| compound | system | functional | remark | result |
|---|---|---|---|---|
| H interstitial near the Si(001) interface with Si3N4 | 1.0 Å into Si from interface 1, 1 N bond(s) at q = +1, 1 Si bond(s) at q = -1 | HISS | one site in one model; a metastable level in HSE06; the same calculation in HSE06 missed its lab check | thermodynamic transition level ε(+1/0) relative to the Si valence band maximum 1.27 eV; thermodynamic transition level ε(0/-1) relative to the Si valence band maximum 0.84 eV |
| a regular Si-Si bond with added F near the interface of nitrided SiO2 on Si(001) | 1.2 Å into the Si from interface 1 | HISS | one site in one model; the same calculation in HSE06 missed its lab check | thermodynamic transition level ε(+1/-1) relative to the Si valence band maximum 1.15 eV |
| interstitial H near the interface of Si4O5N2 on Si(001) | 0.9 Å into the Si from interface 2, bonded to 1 N at charge +1, bonded to 1 Si at charge -1 | HISS | one site in one model; one charge is only metastable; the same calculation in HSE06 missed its lab check | thermodynamic transition level ε(+1/0) relative to the Si valence band maximum 1.52 eV |
| H interstitial near the Si(001) interface with HfO2 | 0.9 Å into the Si from interface 1, the upper (001) face of Si against HfO2, bonded to 1 O at charge +1, bonded to 1 Si at charge -1 | TASK | one site in one model; one charge is only metastable; the same calculation in HSE06 missed its lab check | thermodynamic transition level ε(0/-1) relative to the Si valence band maximum -0.61 eV |
| vacant O site near the interface of the Hf0.5Zr0.5O2/SiO2 stack on the (001) face of Si | 0.1 Å into the amorphous SiO2 from interface 3, the second interface of SiO2 with Hf0.5Zr0.5O2, at a site bonded to 2 Hf + 1 Zr | DFT-HSE06 | one site in one model; this method missed its lab check | thermodynamic transition level ε(+1/0) relative to the Si valence band maximum 0.36 eV; trap level depth Ec − Et for the +1/0 transition, relative to Ec of silicon 0.77 eV; E(+1/0) − EV, with EV of amorphous Hf0.5Zr0.5O2 3.65 eV; energy from the +1/0 transition level up to the amorphous Hf0.5Zr0.5O2 CBM 1.66 eV; E(+1/0) − EV, with EV of amorphous SiO2 4.22 eV; energy from the +1/0 transition level up to the amorphous SiO2 CBM 3.26 eV |
| Si dangling bond (backed by three Si) near the interface of HfO2/SiO2 on Si(001) (model 2) | in the silicon layer, 0.6 Å away from interface 4 with SiO2, bottom (001) face | TASK | one site in one model; one charge is only metastable; the same calculation in HSE06 failed its lab check | thermodynamic transition level ε(+1/0) relative to the Si valence band maximum -0.40 eV |
| interstitial H near the interface of pseudomorphic Si0.75Ge0.25 on Si(001) | 1.3 Å into the Si from interface 1, bonded to 2 Si at charge +1, bonded to 1 Si at charge -1 | DFT-HSE06 | one site in one model; a metastable level; this method missed its lab check | thermodynamic transition level ε(0/-1) relative to the Si valence band maximum 0.64 eV; trap level depth Ec − Et for the 0/-1 transition, relative to Ec of silicon 0.49 eV |
| interstitial H near the interface of Al2O3 on Si(001) | 0.2 Å into the Si from interface 2, the lower (001) face of Si against Al2O3, bonded to 1 O at charge +1, bonded to 1 Si at charge -1 | DFT-HSE06 | one site in one model; a metastable level; this method missed its lab check | thermodynamic transition level ε(0/-1) relative to the Si valence band maximum 0.01 eV; trap level depth Ec − Et for the 0/-1 transition, relative to Ec of silicon 1.12 eV; E(0/-1) − EV, with EV of amorphous Al2O3 3.44 eV; energy from the 0/-1 transition level up to the amorphous Al2O3 CBM 2.00 eV |